With DFT (PBEsol), we obtain for CaTaN₂ in R3̄m a bulk modulus B of 215 GPa. With r2SCAN+rVV10, we obtain for Bi₂SeS₂ in R3̄m a bulk modulus B of 35 GPa. Calculations on L21 Co₂FeAl with DFT (r2SCAN) yield a bulk modulus B of 204 GPa. With DFT (r2SCAN), we obtain for KSbTeO6 in Imma a bulk modulus B of 125 GPa.